DFT results

[r2SCAN+D3(BJ)] Sn₃TiTe₈ (space group R3̄m): density = 6.343 g/cm³, mean distance to the nearest neighbour = 2.859 Å, lattice constant a = 8.250 Å, lattice constant c = 18.99 Å, mean distance from Sn to its 6 nearest neighbours = 2.966 Å
[r²SCAN] BaSrAgSbO₆ (space group I4̄): density = 6.517 g/cm³, mean distance to the nearest neighbour = 2.136 Å, lattice constant a = 5.545 Å, lattice constant c = 9.126 Å, mean distance from Ba to its 8 nearest neighbours = 2.802 Å, mean distance from Sr to its 8 nearest neighbours = 2.713 Å
[GGA-PBEsol] Sr₂YScAu₄Zn₄ (space group C2/m): density = 8.714 g/cm³, mean distance to the nearest neighbour = 2.775 Å, lattice constant a = 16.67 Å, lattice constant b = 4.493 Å, lattice constant c = 7.817 Å, β of the conventional cell = 117.8 °
[r²SCAN] Au₂InBi (space group P6̄m2): density = 12.38 g/cm³, mean distance to the nearest neighbour = 2.833 Å, mean distance from Bi to its 6 nearest neighbours = 2.944 Å, mean distance from In to its 6 nearest neighbours = 2.913 Å
[rev-vdW-DF2] Mg₄Ac₄Ge₄I₃Br (space group Pm): density = 5.547 g/cm³, mean distance to the nearest neighbour = 3.012 Å, lattice constant a = 7.915 Å, lattice constant b = 4.572 Å, lattice constant c = 14.77 Å, β of the conventional cell = 100.3 °
[r²SCAN] NbMo5W (space group Pm): density = 11.21 g/cm³, mean distance to the nearest neighbour = 2.725 Å, lattice constant a = 6.921 Å, lattice constant b = 4.487 Å, lattice constant c = 7.777 Å, β of the conventional cell = 111.9 °
[GGA-PBEsol] NaLa₂TlS₄ (space group P2/m): density = 4.908 g/cm³, mean distance to the nearest neighbour = 2.924 Å, lattice constant a = 7.308 Å, lattice constant b = 4.215 Å, lattice constant c = 7.379 Å, β of the conventional cell = 109.4 °
[HSE] Li₂ScInTe₄ (space group Fdd2): density = 5.413 g/cm³, mean distance to the nearest neighbour = 2.914 Å, lattice constant a = 13.71 Å, lattice constant b = 14.48 Å, lattice constant c = 8.459 Å, mean distance from Sc to its 6 nearest neighbours = 2.934 Å
[GGA-PBEsol] La₆Li₆BiSb₇ (space group R3): density = 6.603 g/cm³, mean distance to the nearest neighbour = 2.823 Å, lattice constant a = 14.03 Å, lattice constant c = 8.572 Å, mean distance from Bi to its 3 nearest neighbours = 2.774 Å, mean distance from Sb to its 3 nearest neighbours = 2.743 Å
[r²SCAN] Zr₃TiMo₄Ge₄ (space group Pm): density = 8.068 g/cm³, mean distance to the nearest neighbour = 2.628 Å, lattice constant a = 6.988 Å, lattice constant b = 3.529 Å, lattice constant c = 8.312 Å, β of the conventional cell = 90.06 °
[HSE] Ba₆SiGeO₂ (space group I4̄2m): density = 5.155 g/cm³, mean distance to the nearest neighbour = 2.855 Å, lattice constant a = 7.567 Å, lattice constant c = 10.76 Å, mean distance from Ge to its 8 nearest neighbours = 3.613 Å, mean distance from Si to its 8 nearest neighbours = 3.605 Å
[r2SCAN+rVV10] Zn₂TeSe (space group P4mm): density = 5.644 g/cm³, mean distance to the nearest neighbour = 2.565 Å, mean distance from Te to its 4 nearest neighbours = 2.671 Å, mean distance from Se to its 4 nearest neighbours = 2.530 Å
[r²SCAN] Sn₂SbTe₃Se (space group C2): density = 5.864 g/cm³, mean distance to the nearest neighbour = 2.908 Å, lattice constant a = 14.66 Å, lattice constant b = 8.619 Å, lattice constant c = 10.26 Å, β of the conventional cell = 134.2 °
[r²SCAN] Pt₂CoNi₄Al₇ (space group Pm): density = 8.294 g/cm³, mean distance to the nearest neighbour = 2.491 Å, lattice constant a = 6.506 Å, lattice constant b = 2.961 Å, lattice constant c = 9.156 Å, β of the conventional cell = 97.82 °
[HSE] CaMgCu₄Si₂Se₆Te₂ (space group Cm): density = 4.745 g/cm³, mean distance to the nearest neighbour = 2.406 Å, lattice constant a = 10.83 Å, lattice constant b = 8.528 Å, lattice constant c = 8.377 Å, β of the conventional cell = 92.72 °
[GGA-PBEsol] PtCo₃Si₂ (space group Pmc2₁): density = 10.40 g/cm³, mean distance to the nearest neighbour = 2.286 Å, lattice constant a = 3.736 Å, lattice constant b = 7.101 Å, lattice constant c = 5.150 Å, mean distance from Pt to its 13 nearest neighbours = 2.637 Å
[r²SCAN] K₄AuCuAsP (space group Cm): density = 3.929 g/cm³, mean distance to the nearest neighbour = 2.820 Å, lattice constant a = 7.547 Å, lattice constant b = 9.895 Å, lattice constant c = 5.918 Å, β of the conventional cell = 91.28 °
[r²SCAN] K₂ICl (space group P4/mmm): density = 2.578 g/cm³, mean distance to the nearest neighbour = 3.382 Å, mean distance from Cl to its 6 nearest neighbours = 3.383 Å, mean distance from I to its 6 nearest neighbours = 3.383 Å
[r²SCAN] Ta₁₀MoWCo₈ (space group I4/mmm): density = 14.58 g/cm³, mean distance to the nearest neighbour = 2.660 Å, lattice constant a = 4.494 Å, lattice constant c = 28.88 Å, mean distance from Mo to its 14 nearest neighbours = 2.914 Å, mean distance from W to its 14 nearest neighbours = 2.914 Å
[GGA-PBEsol] Rh₂Co₁₂NiPt (space group I4/mmm): density = 10.82 g/cm³, mean distance to the nearest neighbour = 2.467 Å, lattice constant a = 5.024 Å, lattice constant c = 14.18 Å, mean distance from Pt to its 12 nearest neighbours = 2.526 Å, mean distance from Ni to its 12 nearest neighbours = 2.474 Å
[r²SCAN] La4Pd3PtSi4 (space group C2): density = 7.319 g/cm³, mean distance to the nearest neighbour = 2.699 Å, lattice constant a = 6.046 Å, lattice constant b = 14.68 Å, lattice constant c = 6.044 Å, β of the conventional cell = 90.45 °
[r²SCAN] Cu₅PdIn₂SnSb (space group Pm): density = 8.583 g/cm³, mean distance to the nearest neighbour = 2.564 Å, lattice constant a = 5.336 Å, lattice constant b = 4.274 Å, lattice constant c = 7.585 Å, β of the conventional cell = 90.11 °
[GGA-PBEsol] Cs₂MnCl₄Br₂ (space group I4/mmm): density = 3.830 g/cm³, mean distance to the nearest neighbour = 2.601 Å, lattice constant a = 7.367 Å, lattice constant c = 9.945 Å, mean distance from Cs to its 12 nearest neighbours = 3.639 Å
[r²SCAN] Ti₆HfIn (space group Amm2): density = 6.549 g/cm³, mean distance to the nearest neighbour = 2.920 Å, mean distance from In to its 12 nearest neighbours = 2.979 Å, mean distance from Hf to its 12 nearest neighbours = 2.967 Å